Computed values

hexagonal RbZnSb [P6$_{3}$/mmc, hexagonal], using the KZnSb cell parameters by HSE06 -> calculated bandgap 1.33 eV
tetragonal Rb$_{2}$MgI$_{4}$ [I4/mmm, tetragonal] by ωB97X -> calculated bandgap 8.03 eV
tetragonal SrAg$_{5}$Zn [I$\bar{4}$m2, tetragonal] by HSE12s -> calculated bandgap 0.00 eV
trigonal ZnS [P3m1, trigonal], shear strain of +5.4% between the [0001] and [1$\bar{1}$00] directions by HSE06 -> calculated bandgap 3.30 eV [measured: unstrained ZnS (cubic, F-43m): band gap 3.8 eV (single crystal)]
orthorhombic GaAl$_{2}$Sb$_{3}$ [Pmn2$_{1}$, orthorhombic] by HSE06 -> calculated bandgap 1.56 eV
HfAuLi2 [F-43m] by HSE06 -> calculated bandgap 0.00 eV
tetragonal RbCuO [I4/mmm, tetragonal] by PBEsol -> calculated bandgap 1.12 eV
orthorhombic BaCaMg [Imma, orthorhombic] by PBEsol -> calculated bandgap 0.00 eV
ZrV4Hf [F-43m] by PBEsol+DMFT -> calculated bandgap 0.00 eV
monoclinic Pb$_{2}$ZrTiO$_{6}$ [Cm, monoclinic], -4.5% biaxial strain in (010), no Poisson relaxation by HISS -> calculated bandgap 3.86 eV
trigonal Sn$_{3}$S$_{2}$Se$_{4}$ [P3m1, trigonal], uniaxial strain ε = -0.5% along [0001] by DD-RSH-CAM -> calculated bandgap 1.49 eV
tetragonal Rb$_{2}$MgGeTe$_{4}$ [I$\bar{4}$2m, tetragonal], -0.8% (100) biaxial strain by B3LYP -> calculated bandgap 1.98 eV
trigonal Al$_{4}$AsSb$_{3}$ [P3m1, trigonal], +3% axial strain along [0001] at fixed cross-section by LMBJ -> calculated bandgap 0.81 eV
monoclinic HfSi$_{3}$O$_{8}$ [C2/m, monoclinic] by B3LYP -> calculated bandgap 5.65 eV
full-Heusler TaFe$_{2}$Al [Fm$\bar{3}$m, cubic], +0.8% (110) biaxial strain by HSE06 -> calculated bandgap 1.69 eV
orthorhombic InGa$_{2}$AlP$_{4}$ [Pmm2, orthorhombic] by HSE06 -> calculated bandgap 2.23 eV